Calculated properties

We ran rVV10 on TaSn2S6 in C2/m and found that its E_form is -0.68 eV atom⁻¹. We ran r2SCAN on RuCoCu2 in P4/mmm (remark: doubtful) and found that its E_form is 0.26 eV atom⁻¹. We ran vdW-DF3-opt2 on Sr2Y2Cu2SeSTe4 in Amm2 (remark: doubtful: it includes the strain energy of another functional's geometry) and found that its E_form is -1.39 eV atom⁻¹. When Cr1 Hf4 N3 in P63/mmc is calculated with PBEsol, the E_form is -1.29 eV atom⁻¹. When Co2PtNi2 in C2/m is calculated with PET-OMat-S (machine-learned potential), the E_form is -0.05 eV atom⁻¹. When Sc2Ru6B in Fm-3m is calculated with SOGGA, the E_form is -0.19 eV atom⁻¹. We ran PET-OMat-S (machine-learned potential) on Hf2Co2Au in P4/mbm and found that its E_form is -0.46 eV atom⁻¹. We ran PBEsol on Ni3 Sr2 in Immm and found that its E_form is 0.01 eV atom⁻¹. We ran r2SCAN on Ca1 Ga1 Ir2 Si1 in P4/nmm and found that its E_form is -0.90 eV atom⁻¹. When Cu2 Ti1 in P63/mmc is calculated with r2SCAN, the E_form is -0.10 eV atom⁻¹. We ran SevenNet-0 (machine-learned potential) on Co6 Hf1 Si6 Zr2 in Fmmm and found that its E_form is -0.82 eV atom⁻¹. Measurements on Co2Al5 (P63/mmc) find a formation enthalpy of -294 kJ/mol (ε). We ran revTPSS on Co2Al5 in P63/mmc (remark: doubtful: it includes the strain energy of another functional's geometry) and found that its E_form is -0.44 eV atom⁻¹.